compound	symmetry	method	result
orthorhombic intermetallic Zr₆NiZn₅	Immm, orthorhombic	r²SCAN	dNN(Zr–Ni) 2.82 angstrom; dNN(Zr–Zn) 2.84 angstrom
monoclinic RbCuTeSe₃	P2₁/m, monoclinic	r2SCAN+rVV10	Bader partial charge averaged over Rb sites 0.80 e; Bader partial charge averaged over Cu sites 0.36 e; Bader partial charge averaged over Te sites 0.94 e; Bader partial charge averaged over Se sites -0.70 e
monoclinic calcium silver bismuth sulfide CaAgBiS₃	P2₁/m, monoclinic	r²SCAN	bulk modulus B 48 GPa
Ti3CuZn12	P4/mmm	r²SCAN	bulk modulus B 113 GPa
K2MoBr5Cl	C2	r2SCAN+U+rVV10	unsigned quadrupole coupling constant (QCC) of Cl 20.2 MHz; highest NQR transition frequency for Cl 10.8 MHz
YIrSn	Pnma	r²SCAN	modulus of rigidity 36.5 GPa; modulus of elasticity in tension 100 GPa; lateral contraction ratio ν 0.37; ρ 10.4 g/cm^3; B 126 GPa; universal anisotropy index A^U 0.90
rhombohedral chromium tin selenide CrSn₃Se₆	R3, rhombohedral	r2SCAN+rVV10	saturation magnetisation μ_0M_s 0.097 T; DOS spin polarization at EF 29 %
triclinic lithium bismuth oxide Li₄Bi₂O₅	P-1, triclinic	r2SCAN shifted to the HSE06 gap	E_onset (direct absorption, α = 1/μm) 3.62 eV; calculated offset of the absorption onset above the band gap 0.07 eV; E_onset (direct absorption, α = 10/μm) 3.97 eV; α_dir(589 nm) 0.00 per μm; ideal solar cell efficiency for a 0.5 μm thick absorber with direct absorption only 0.8 %
trigonal strontium lanthanum palladium antimonide SrLaPd₂Sb₂	P-3m1, trigonal	r2SCAN+rVV10	unsigned quadrupole coupling constant (QCC) of La 3.50 MHz; highest NQR transition frequency for La 0.749 MHz; EFG tensor eigenvalue Vzz for Pd 7.77 ×10²¹ V/m²; ηQ(Pd) 0.00; unsigned quadrupole coupling constant (QCC) of Pd 124 MHz; highest NQR transition frequency for Pd 37.2 MHz
triclinic Co(SO₄)F	P-1, triclinic	r2SCAN+U	elastic tensor component C45 -24.1 GPa; elastic tensor component C46 -1.1 GPa; elastic tensor component C56 4.4 GPa
Y2ScMgO	P4/mmm	r²SCAN	real part of the dielectric function at 633 nm 0.64; imaginary part of the dielectric function at 633 nm 19
monoclinic intermetallic Pd₆Pt₂Al	C2/m, monoclinic	r²SCAN	orbital-resolved DOS at EF for Pd 4d (eV⁻¹ per Pd atom) 1.05; orbital-resolved DOS at EF for Pt 5d (eV⁻¹ per Pt atom) 1.79; orbital-resolved DOS at EF for Al 3p (eV⁻¹ per Al atom) 0.17
triclinic C₁₅H₁₄O₄	P-1, triclinic	r2SCAN+rVV10	average electron effective mass 10.00 m₀
monoclinic silver zinc fluoride AgZnF₅	C2/c, monoclinic	r²SCAN	average electron effective mass 2.40 m₀
RbNaFe2Br8	C2/m	r2SCAN+U+rVV10	EFG tensor eigenvalue Vzz for Rb -3.62 ×10²¹ V/m²; ηQ(Rb) 0.87; unsigned quadrupole coupling constant (QCC) of Rb 11.7 MHz; highest NQR transition frequency for Rb 6.54 MHz; EFG tensor eigenvalue Vzz for Na -0.20 ×10²¹ V/m²; ηQ(Na) 0.08
orthorhombic PuIBrCl	Imm2, orthorhombic	r2SCAN+rVV10	effective electron mass in the b direction 2.8 m₀; electron m* (∥ a) 7.9 m₀